Task: estimate the DFT (r2SCAN) result for CoCu10Ni5 (Cmmm, No. 65).
Answer: density of states within about 0.4 eV of the Fermi level 0.861 states/eV per atom, spin polarisation near the Fermi level -34.63 % and largest spin moment on one atom 1.987 μB

Q: What does PET-OMat-S (machine-learned potential) give for 3R-CuLaO2 ((10-10)-plane biaxial strain: +1.6%)?
A: The energy relative to the unstrained cell is 5.311 meV/atom and the mean in-plane stress, positive in tension is 2.829 GPa.

Q: What does DFT (PBEsol) give for DyHO2 (P2_1/m, No. 11)?
A: The volume is 10.8 Å³ per atom.

Q: What does WC give for MnNb2Ru3 (P4/mmm, No. 123) (remark: not the ground state)?
A: The density of states within about 0.2 eV of the Fermi level is 0.659 states/eV per atom, the spin polarisation near the Fermi level is 13.01 % and the largest spin moment on one atom is 3.430 μB.

Q: What does GW (G0W0 from PBEsol) give for PS12Sb7 (Pm, No. 6)?
A: The calculated smallest direct gap is 1.473 eV.

Q: What does PET-MAD-S 1.6 (machine-learned potential) give for Li2CaAg2P2 (R-3m)?
A: The volume is 17.5 Å³ per atom.

Task: estimate the rev-vdW-DF2 result for AuSe2Br6 (P-1).
Answer: energy of formation -0.32 eV per atom

Q: What does DFT (r2SCAN) give for Nb3O8Sr2 (C2/m, No. 12)?
A: The density is 5.186 g/cm³, the mean distance to the nearest neighbour is 2.076 Å, the lattice constant a is 12.31 Å, the lattice constant b is 6.172 Å, the lattice constant c is 5.275 Å and the β of the conventional cell is 111.7 °.

Task: estimate the PET-OMAD-S (machine-learned potential) result for BeCd3S4 (I-42m, No. 121).
Answer: bulk modulus 67 GPa

Q: What does DFT (PBEsol) give for Cu2LiP2Yb (P-3m1, No. 164) (remark: doubtful: two programs disagree under PBEsol)?
A: The density of states within about 0.2 eV of the Fermi level is 1.030 states/eV per atom.

Task: estimate the PET-MAD-S 1.6 (machine-learned potential) result for BiN3Pt2 (P2_1, No. 4).
Answer: lowest optical phonon at the zone centre (negative if imaginary) 46.02 cm⁻¹

Task: estimate the DFT (r2SCAN) result for NaCu2VS4 (P-42m) (on the lattice of NaCu2VSe4) (remark: doubtful).
Answer: hole mass (harmonic mean over directions) 0.890 m_e

Task: estimate the PET-OMat-S (machine-learned potential) result for HgMg4Se5 (I4/mmm, No. 139).
Answer: shear modulus (Hill average) 32.40 GPa, Young's modulus (Hill average) 81.68 GPa, elastic constant C11 113.2 GPa, elastic constant C12 37.59 GPa, elastic constant C13 34.33 GPa and elastic constant C33 80.23 GPa

Q: What does DFT (PBEsol) give for Cd3STe2 (P3m1, No. 156) (remark: doubtful: the gap is so narrow that the bands may be crossed or inverted)?
A: The calculated band gap is 0.09 eV.

Q: What does BLYP give for Ba2RuPbS6 (P4/mmm)?
A: The density of states within about 0.2 eV of the Fermi level is 0.718 states/eV per atom, the spin polarisation near the Fermi level is -24.31 % and the largest spin moment on one atom is 1.700 μB.

Task: estimate the PET-OMat-S (machine-learned potential) result for NbAs2 (C2/m) (started as C2/m).
Answer: shear modulus (Hill average) 69.99 GPa, Young's modulus (Hill average) 173.3 GPa, Poisson's ratio (Hill average) 0.238, longitudinal speed of sound in a polycrystal 5.306 km/s, transverse speed of sound in a polycrystal 3.112 km/s and elastic Debye temperature 387.7 K